DFT results

[DFT-r2SCAN] SrAcIn (P63/mmc), (11-22) surface: specific surface energy = 0.75 J/m²
[r2SCAN+rVV10] monoclinic CsPI3 (P2_1/c), (12-2) surface (remark: perhaps lowered by a distortion): specific surface energy = 0.16 J/m²
[DFT-r2SCAN] tetragonal KNaO (P4/nmm), (001) surface: specific surface energy = 0.36 J/m²
[DFT-r2SCAN] BaAg2SnS4 (P3121), (0001) surface: specific surface energy = 0.37 J/m²
[DFT-r2SCAN] monoclinic CaFe2I8 (C2/m), (100) surface: specific surface energy = 0.04 J/m²
[DFT-r2SCAN] hexagonal PrPt3Cu2 (P6/mmm), (20-21) surface: specific surface energy = 1.58 J/m²
[DFT-r2SCAN] tetragonal NbIr2 (I4_1/amd), (114) surface: specific surface energy = 2.69 J/m²
[DFT-r2SCAN] cubic ZrW2 (Fd-3m), (211) surface: specific surface energy = 3.27 J/m²